Computed values

Compound & Case & Method & Remark & Result \\
\hline
amorphous TiO2 & one triplet O2 molecule, at one cell's bottleneck, in a ring of 6 Ti and 6 O atoms, centred 1.53 Å from the nearest atom of the undisturbed glass, closest contact O to O 2.27 Å, at the transition state & r2SCAN+rVV10 & a learned potential made the glass; bonds of the glass change; the search can miss sites where the gas takes an electron or reacts; a lower path may be missing & overall charge on the molecule by Bader partitioning -0.26 e; spin moment on the molecule normalized to the free-molecule value 0.84; molecular bond length d 1.245 Å; maximum atomic displacement of the glass 0.93 Å; strain energy of the glass network 1.76 eV \\
clean germanium (001) surface with a 2×1 reconstruction & reaction B2H6(g) → BH3* + BH3* (dissociative adsorption; the two halves go to neighbouring atoms of two dimers in one row) at whichever two nearby dimer atoms give the lowest path (bare Ge and bare Ge), A = 2.56 nm² per surface cell & r2SCAN+rVV10 & not checked against measurements & energy of adsorption before reaction, with negative values for bound states -0.35 eV; E_rxn (product vs. separated reactants) -0.04 eV; reaction energy ΔE, separated reactants → product, at the most favorable site found -0.44 eV \\
HCOOH* + O* → HCOO* + OH* over Ru(0001) at an O precoverage of 5.9 per nm² & in-plane cell area 1.02 nm² & RPBE//rev-vdW-DF2 & - & Ea relative to separately adsorbed reactants 0.39 eV; activation barrier for the back reaction starting from separately adsorbed products 0.58 eV; transition-state destabilization relative to the clean surface, both energies referenced to the gas (positive = less stable) 0.54 eV \\
amorphous In-Ga-Zn oxide (In:Ga:Zn = 3:2:1) & O atom (neighbours Ga at 1.83 Å (which has 3 O), Ga at 1.88 Å (4 O), Zn at 2.01 Å (4 O); 1.74 Å from the defect) at an O vacancy (charge 0; the missing O was bonded to 1 In, 1 Ga and 1 Zn; nearest metals Zn at 2.1 Å, In at 2.3 Å, Ga at 2.5 Å, Ga at 2.6 Å and Zn at 3.2 Å) & HSE06 on r2SCAN geometries & such values missed their lab check; a learned potential made the glass & oxygen-17 quadrupolar coupling C_Q 4.69 MHz; EFG tensor asymmetry 0.38 \\
β-silicon nitride & Si-site Tc, μ_tot(q = +2) = 1 μB, μ_tot(q = +1) = 2 μB & DD-r2SCAN & - & configuration coordinate displacement ΔQ for the +2/+1 transition 1.40 amu^½ Å; largest atom displacement on changing charge state, +2/+1 0.10 Å \\
gaseous YH(OiPr)2 & name: hydridodiisopropoxoyttrium & binary-encounter-Bethe (BEB) theory on G0W0 levels//ωB97X-D3(BJ) & not checked against measurements & total electron impact ionisation cross-section at 70 eV 26.5 Å²; total electron impact ionisation cross-section at 100 eV 25.9 Å²; total electron impact ionisation cross-section at 200 eV 20.6 Å²; total electron impact ionisation cross-section at 500 eV 12.2 Å²; total electron impact ionisation cross-section at 1000 eV 7.38 Å² \\
InP (F-43m) with Ti replacing 3.12% of the In atoms (6.1×10²⁰ cm⁻³) & neutral dopants in periodic images, cell of undoped host at r2SCAN+rVV10, -42m, no SOC & TASK on r2SCAN geometries & not checked against measurements; another form is close in energy, and other methods may prefer it & ⟨E⟩ − E_VBM of the lowest minority-spin Ti d conduction-band level 2.22 eV; bottom of the lowest minority-spin Ti d level in the conduction band, above the valence band edge 2.17 eV; E_top − E_VBM of the lowest minority-spin Ti d resonance in the conduction band 2.28 eV; occupancy of the lowest-energy minority-spin Ti d-like state in the CB 0.0 %; share on Ti of the lowest minority-spin Ti d level in the conduction band 70 % \\
monoclinic-phase ZrO2 (-111), bare prior to replacing O with 2 F (10.5 per square nanometre) & recoil ejection of ZrF from the surface, 19.78 eV recoil along the outward surface normal applied to ZrF as a unit, bridging ligands included, 3 Zr-O, 4 Zr-F and 1 F-Zr surface bonds, Zr 4.33 Å beneath the topmost atom, 1.33 nm² supercell, T = 0 K, single MD trajectory, fragment taken as the kicked atoms with any ligands carried along, less any that detached & r2SCAN molecular dynamics & may be off, as the trajectory didn't conserve energy well & sphere-projected magnetic moment of the leaving fragment at 278.82 fs 0.00 μB \\
Ge(001)-(2×1)-H surface & neutral Bi atom on Ge's site, A = 1.28 nm² per surface cell & r2SCAN+rVV10 & this method missed its lab check & E_seg, 9th → 3rd layer, between dimer rows (negative if favorable) -0.31 eV; segregation energy to the 3rd atomic layer from the 9th, under a dimer row (negative = energetically favored) 0.00 eV; energy of the atom in the fourth layer between the dimer rows relative to the ninth layer -0.22 eV; segregation energy from layer 9 to layer 4 (beneath a dimer row), negative if favorable 0.09 eV; E_seg(9→6), negative = favourable -0.02 eV; segregation energy from layer 9 to the outermost layer with the H at that surface site desorbed as ½ H2, negative if favored -1.69 eV \\
gaseous SiCl2(SH) & name: dichloro(sulfanyl)silicon & G0W0@ωB97X-D3(BJ)//ωB97X-D3(BJ) & not checked against measurements & ionisation energy of occupied level 13, counted from the highest, degenerate levels grouped 23.4 eV; ionisation energy of occupied level 14, counted from the highest, degenerate levels grouped 25.4 eV; ionisation energy of occupied level 15, counted from the highest, degenerate levels grouped 26.1 eV \\
glassy LaAlO3 & reaction Al-O + CH3OH → Al-OCH3 + H-O of one molecule with one Al-O bond, bond with min. ETS among those tested & rev-vdW-DF2 on r2SCAN+rVV10 geometries & barely checked against measurements; a learned potential made the glass; probably about 0.2 eV too low, to judge by coupled cluster on molecules; the search is unsure in glasses with a metal; the molecule may have easier ways to react; the attacked bond doesn't fully break & activation energy relative to the molecule's lowest-energy state next to the bond 0.42 eV \\
freestanding HfO2 membrane with (100) faces and 6 cation layers, derived from the antipolar orthorhombic Pbca polymorph & hkl in the 10.0 × 5.2 × 5.0 Å cell setting, NH-for-O substitution at 2 per 26 Å² on each face & LDA on r2SCAN+rVV10 geometries & not checked against measurements; the bare film is only metastable & energy per O-to-NH exchange on the clean film by reaction with NH3 and loss of H2O (products minus reactants) 0.734 eV \\